HgZnTe2 (P-4m2); PET-OMat-S (machine-learned potential) (remark: without LO-TO splitting); highest Γ-point phonon frequency: 159 cm-1